DFT results

[r2SCAN] Ba2 C1 I2 N2 in C2/m, neutral carbon on the iodine site (C_I), 28 atoms per supercell: mean outward shift of the defect site's first shell of neighbours = -0.042 Å, largest shift of a host atom = 0.255 Å
[r2SCAN] Ir1 Pt4 Sc5 in P4/mmm, neutral vacant iridium site (Va_Ir), 40 atoms per supercell: mean outward shift of the defect site's first shell of neighbours = -0.030 Å, largest shift of a host atom = 0.073 Å
[r2SCAN] N3 Nb2 Ta1 in Imm2, neutral vacant tantalum site (Va_Ta), 24 atoms per supercell: mean outward shift of the defect site's first shell of neighbours = 0.094 Å, largest shift of a host atom = 0.144 Å
[r2SCAN] Al1 Ga1 In1 N3 in P3m1, neutral vacant aluminum site (Va_Al), 24 atoms per supercell: mean outward shift of the defect site's first shell of neighbours = 0.294 Å, largest shift of a host atom = 0.296 Å